Computed values

Within PBEsol on r2SCAN+rVV10 geometries, In-substituted perovskite BaZrO$_{3}$ (1 In_Zr + 1 H_i per 8 f.u.) (Pm-symmetry configuration, lowest in energy of those found, stress σ = 0, pseudocubic directions with c ≥ b ≥ a) (remark: not checked against measurements) is found to have an average BEC of In along a of 3.81 e, an average In Born charge Z* parallel to b of 3.47 e, a mean indium Born dynamical charge along c of 3.91 e, an average BEC of O along a of -2.84 e, an average O Born charge Z* parallel to b of -2.79 e and a mean oxygen Born dynamical charge along c of -2.85 e.